Simulation summary

compound, symmetry, method, result
AlFe2Si, "P4/mmm, No. 123", DFT-r2SCAN, "abs. cross section per particle volume (small sphere in water, 400–700 nm) 15 μm²/μm³; abs. cross section per particle volume (small sphere in water, 700–1350 nm) 9.6 μm²/μm³"
Zr6O, P-31c, DFT-r2SCAN, ΔEf -0.88 eV atom⁻¹
Sn3InIr2Ca2, "Cm, No. 8", DFT-r2SCAN, elastic constant C44 73.6 GPa; elastic constant C55 44.7 GPa; elastic constant C66 36.2 GPa; elastic constant C15 0.8 GPa; elastic constant C25 1.0 GPa; elastic constant C35 0.3 GPa
VSiP, C2/m, DFT-r2SCAN, PDOS(EF) of vanadium 3d orbitals per eV per atom of V 0.47; PDOS(EF) of silicon 3p orbitals per eV per atom of Si 0.034; PDOS(EF) of phosphorus 3p orbitals per eV per atom of P 0.031